First-principles data

* F1 Ti1 (P63/mmc, No. 194), P = 10 GPa: DFT-PBE (remark: doubtful: it includes the strain energy of another functional's geometry) enthalpy relative to the P42/mmc structure 83.98 meV/atom